At the optB88-vdW level, the (010) surface of orthorhombic Zn$_8$Pt$_2$Mn (Immm) (3.5 Å slab) (remark: not the ground state) shows an electron work function of 3.87 eV.

According to r2SCAN+D4, substitutional P on the Se site (site 1 of 2) in orthorhombic ordered HgS$_{0.25}$Se$_{0.75}$ (Pmm2) (on 1 of 12 sublattice sites) has a computed electronic gap between occupied and empty levels of 0.000 eV.

At the SevenNet-0 (machine-learned potential) level, the (110) surface of tetragonal ULaAs$_2$ (P4/mmm) (8.8 Å slab) shows a surface energy of 0.58 J/m^2.

According to PBEsol+DMFT, orthorhombic ordered Zr$_{0.5}$Ti$_{2.5}$O$_4$ (Cmmm) has a largest paramagnetic-state d-shell local moment at long times of 0.170 Bohr magnetons, a largest instantaneous d-shell moment m$_{inst}$ of 1.438 Bohr magnetons and a quasiparticle mass renormalisation of 1.321.

At the DFT (PBEsol) level, the (11$\bar{2}$0) surface of rhombohedral CuGePSe (R3m) (5.8 Å slab) shows a density of states within about 0.2 eV of the Fermi energy of 0.480 states/eV per atom.

At the PET-OMAD-S+D3(BJ) (machine-learned potential) level, a neutral Ge-on-S antisite defect (site 1 of 2) in trigonal ordered Sn$_{0.75}$Ge$_{0.25}$S$_{0.5}$Se$_{1.5}$ (P3m1) (relative to the pure elements, supercell of 36 atoms) (remark: doubtful: it relaxed to a cell whose proportions differ from the given one's by over 8%) shows a formation energy E$_f$ of 1.35 eV.

According to DFT (r2SCAN), the (11$\bar{2}$0) surface of rhombohedral chromium aluminum carbide (Cr$_2$AlC) (R3m) (8.4 Å slab) (remark: doubtful) has a density of states within about 0.2 eV of the Fermi energy of 0.452 states/eV per atom, a DOS spin polarization near E$_F$ of 31.72 % and a largest single-site spin moment (m$_{max}$) of 2.589 Bohr magnetons.

According to DFT (r2SCAN), Zr3Ni4As2Sb2 (I-42m) has a direction-averaged hole mass m$_h$ (harmonic mean) of 1.495 mₑ.

According to DFT (r2SCAN), monoclinic ordered Hf$_{0.75}$Zr$_{0.25}$MoSi (Pm) has a formation energy per atom of -0.75 eV/atom.

According to MS-PBEl, substitutional Ru on the Pd site in NiAs-type palladium monotelluride (on 1 of 16 sublattice sites) (remark: doubtful: it includes the strain energy of another functional's geometry) has a substitutional energy of 0.84 eV.

At the r2SCAN+rVV10 level, substitutional Ni on the Co site (site 1 of 3) in monoclinic Al$_6$Co$_5$Ru (C2/m) (on 1 of 15 sublattice sites) shows a substitutional energy of -0.20 eV.

According to DFT (PBEsol), Ag2SiTe3 (Imm2) has a bulk elastic modulus of 50 GPa.

At the hybrid DFT (HSE06) level, monoclinic Ce$_2$Br$_5$ (P2$_1$/m) shows a largest single-site spin moment (m$_{max}$) of 1.166 Bohr magnetons.

According to hybrid DFT (HSE06), Fe substituting for In (site 2 of 4) in In4NAs3 (P21) (1 in 16) has a computed electronic gap between occupied and empty levels of 0.000 eV, a M$_{tot}$ per cell of 3 Bohr magnetons and a largest single-site spin moment (m$_{max}$) of 3.437 Bohr magnetons.

At the DFT (r2SCAN) level, the (110) surface of Heusler SnNi$_2$U (9.0 Å slab) (remark: doubtful: it includes the strain energy of another functional's geometry) shows a surface energy of 0.95 J/m^2.

According to DFT (r2SCAN), the (100) surface of tetragonal AlZn$_2$SrSi (I4mm) (8.5 Å slab) has a density of states within about 0.2 eV of the Fermi energy of 0.382 states/eV per atom.

At the hybrid DFT (HSE06) level, the (11-20) surface of α-Ga2O3 (R-3c) (10.0 Å film) shows a computed E$_g$ of 3.32 eV. Experiment gives bulk Ga2O3 (α, corundum, R-3c) a band gap of 5.1 eV.

At the DFT (PBEsol) level, the (11$\bar{2}$0) surface of trigonal Ga$_2$Pd$_2$LaBa (P$\bar{3}$m1) (6.8 Å slab) shows a computed E$_g$ of 0.00 eV.

At the r2SCAN+D3(BJ) level, monoclinic Pt$_3$Se$_4$Te$_2$ (Cm) shows a V/N of 22.0 Å3/atom.

According to DFT (PBEsol), Au substituting for Pd (next to 6 Ni and 6 Pd) in Co7Pd2Ni5 (P3m1) (16.7% Au) has a density of states within about 0.4 eV of the Fermi energy of 1.218 states/eV per atom, a DOS spin polarization near E$_F$ of -60.90 %, a M$_{tot}$ per cell of 45.06 Bohr magnetons and a largest single-site spin moment (m$_{max}$) of 1.781 Bohr magnetons.

According to hybrid DFT (HSE06), the (010) surface of monoclinic KCl$_2$ (C2/m) (10.8 Å slab) has a computed lowest direct bandgap of 3.441 eV.

According to GFN1-xTB (tight binding), Al6PAs5 (R3) has a V/N of 21.6 Å3/atom.

At the optPBE-vdW level, the (010) surface of orthorhombic CoZrGe (Pnma) (9.7 Å slab) shows a density of states within about 0.2 eV of the Fermi energy of 0.869 states/eV per atom.

According to hybrid DFT (HSE06), the (0001) surface of rhombohedral Pd$_6$Ca$_2$Si (R$\bar{3}$m) (5.0 Å slab) has a computed E$_g$ of 0.00 eV.

According to DFT-LDA, the (110) surface of cubic ZnCuNiRh (F$\bar{4}$3m) (6.1 Å slab) has a density of states within about 0.2 eV of the Fermi energy of 1.325 states/eV per atom, a DOS spin polarization near E$_F$ of -31.69 % and a largest single-site spin moment (m$_{max}$) of 0.298 Bohr magnetons.

According to DFT (r2SCAN), the (100) surface of tetragonal Al$_3$ZnPt$_4$ (I4/mmm) (10.0 Å slab) has a surface energy of 1.52 J/m^2.

According to hybrid DFT (HSE06), the (100) surface of Mg5In2Ga (I4/mmm) (6.7 Å film) (remark: doubtful: it includes the strain energy of another functional's geometry) has a surface energy of 0.66 J/m^2.

According to optPBE-vdW, the (110) surface of RuIr2Co (P4/mmm) (3.8 Å film) (remark: doubtful) has a magnetization M of 0.32 μB/atom.

According to TM, a neutral In vacancy (site 1 of 5) in In5Ga2P6As (R3m) (42-atom cell) (remark: doubtful: the moment doesn't fit the electron count, so bands are partly filled on this k-mesh) has a M$_{tot}$ per cell of 0.557 Bohr magnetons and a largest single-site spin moment (m$_{max}$) of 0.101 Bohr magnetons.

According to DFT (PBEsol), a neutral Pd vacancy defect in cubic AgPdSc$_2$ (Fm$\bar{3}$m) (simulation box of 32 atoms) has a density of states within about 0.4 eV of the Fermi energy of 0.886 states/eV per atom.

At the vdW-DF-C09 level, substitutional Sb on the Sn site in cubic SnCu$_4$Ag (F$\bar{4}$3m) (on 1 of 4 sublattice sites) shows a density of states within about 0.4 eV of the Fermi energy of 0.343 states/eV per atom.

According to SevenNet-0 (machine-learned potential), tetragonal aluminum niobate (AlNbO$_4$) (I4$_1$md) has a shear modulus (VRH average) of 96.46 GPa, a VRH Young's modulus of 250.4 GPa, a single-crystal elastic constant C11 of 363.5 GPa, a single-crystal elastic constant C12 of 70.93 GPa, a single-crystal elastic constant C13 of 152.2 GPa and a single-crystal elastic constant C33 of 407.7 GPa.